First-principles data

According to GGA-PBEsol, BeAgAuSiS4 [I-4] (remark: doubtful: the cell and its end members may not have kept one structure) has an energy of mixing from BeAg2SiS4 and BeAu2SiS4 in the I-4 structure of -1.858 meV/atom.